r²SCAN predicts that Li2PaNpO6 (R-3, No. 148) has a Np 5f PDOS per atom integrated over occupied states of 3.6, a VBM-referenced center of mass of the occupied Np 5f partial DOS of -1.88 eV, an O 2p PDOS per atom integrated over occupied states of 4.7 and a VBM-referenced center of mass of the occupied O 2p partial DOS of -3.61 eV.

r2SCAN+SOC predicts that Ti4Co5Ni (P4/mmm, No. 123) has an orbital contribution to the Ni magnetic moment with spins oriented along the c axis of 0.072 μ_B and an orbital moment per Ni atom (M ∥ a) of 0.042 μ_B.

HSE predicts that Ba2MgNpS5 (Cmc2_1, No. 36) has a calculated electronic band gap of 2.58 eV.

r²SCAN gives KNa2NpO4 (Fmmm, No. 69) an effective electron mass in the c direction of 12 m_e and an electron effective mass along the a axis of 43 m_e.